Simulation summary

Task: estimate the HSE06@PBE result for Sn5Ge3O8 (P4mm).
Answer: calculated E_gap 0.68 eV

Task: estimate the r²SCAN result for Al7P5As2 (I-4m2).
Answer: directionally averaged hole effective mass (harmonic mean) 0.373 m_e

Task: estimate the SevenNet-0 (machine-learned potential) result for Ba2UMnS6 (Fm-3m) (+0.5% uniaxial strain along [110]).
Answer: mean atomic volume 25.1 Å³ per atom

Q: What does evGW@r2SCAN give for Cu2HPSe4 (P1, triclinic)?
A: The calculated lowest direct bandgap is 1.229 eV.

Q: What does r²SCAN give for GeLa4P2Se (Imma, orthorhombic)?
A: The ΔEf is -1.77 eV atom⁻¹.

Task: estimate the GGA-PBEsol result for NbO6Si2 (P-31m, trigonal) (+1.5% uniaxial strain along [0001]).
Answer: mean atomic volume 9.2 Å³ per atom

Task: estimate the SCAN0 result for Al2MgO6Sn (P-3m1, trigonal).
Answer: calculated E_gap 2.68 eV

Task: estimate the LAK result for AgCNi2Ru (P4/mmm, tetragonal) (on the lattice of MgRuNi2C) (remark: doubtful).
Answer: magnetization M 0.13 Bohr magnetons per atom

Q: What does HSE give for KO8S2Sc (C2/m, monoclinic) (on the lattice of ScAgS2O8)?
A: The calculated E_gap is 6.26 eV.

Task: estimate the MGGAC result for ZrMoWO8 (Cm) (at 6 GPa).
Answer: average electron effective mass 1.81 m_e

Task: estimate the HSE result for ordered MgSn0.75Ge0.25N2 (P1, triclinic).
Answer: calculated E_gap 2.66 eV

Task: estimate the MACE-MPA-0 (machine-learned potential) result for TaNi5Al4 (P4/mmm).
Answer: elastic stiffness constant C44 112.3 GPa, VRH Poisson's ratio 0.318, longitudinal sound velocity vl (polycrystalline) 5.930 km/s, vt (polycrystal) 3.063 km/s and θD^el 440.7 K